compound  symmetry  functional  result
Rh₂GeP  P2₁/c  DFT (r2SCAN)  small-sphere absorption in water over the 400–700 nm range 9.9 μm²/μm³; small-sphere absorption in water over the 700–1350 nm range 2.8 μm²/μm³
Ca₈In₂SiN₄  Ibam  DFT (r2SCAN)  principal EFG component Vzz at the In site 7.99 ×10²¹ V/m²; η of the EFG at In 0.10; magnitude of e²qQ/h at the In site 149 MHz; maximum indium nuclear quadrupole resonance (NQR) frequency 24.8 MHz; principal EFG component Vzz at the Si site -0.67 ×10²¹ V/m²; η of the EFG at Si 0.12
Hf₂TcIr  Fm3̄m  DFT (r2SCAN)  nearest-neighbour bond length d(Hf–Ir) 2.81 angstrom; nearest-neighbour bond length d(Hf–Tc) 2.81 angstrom
D019 La₃Al  -  DFT (r2SCAN)  principal EFG component Vzz at the La site -7.40 ×10²¹ V/m²; η of the EFG at La 0.93; magnitude of e²qQ/h at the La site 36.9 MHz; maximum lanthanum nuclear quadrupole resonance (NQR) frequency 7.17 MHz; principal EFG component Vzz at the Al site -0.68 ×10²¹ V/m²; η of the EFG at Al 0.00